DFT results

hybrid DFT (HSE06) run on N_O near the a-SiO2/a-InGaZnO4 interface, a-InGaZnO4 side, 3.0 Å from interface 1, local coordination 1 Ga + 1 In + 2 Zn (remark: one site in one model; the glass itself may hold the carrier; includes a wider rearrangement of the stack; not converged with the cell's size; an unsure charge correction; this method missed its lab check) finished: trap energy ET − EV for the +5/-1 transition, with respect to the a-InGaZnO4 valence band = 2.33 eV, (+5/-1) charge transition level below the CBM of amorphous InGaZnO4 = 0.30 eV, trap energy ET − EV for the +5/-1 transition, with respect to the a-SiO2 valence band = 2.70 eV, (+5/-1) charge transition level below the CBM of amorphous SiO2 = 4.77 eV
hybrid DFT (HSE06) run on O-site N with added F close to the a-Al2O3/a-InGaZnO4 interface, 6.5 Å into the a-InGaZnO4 from interface 1 (remark: one site in one model; the glass itself may hold the carrier; includes a wider rearrangement of the stack; this method missed its lab check) finished: trap energy ET − EV for the +2/+1 transition, with respect to the a-InGaZnO4 valence band = 2.40 eV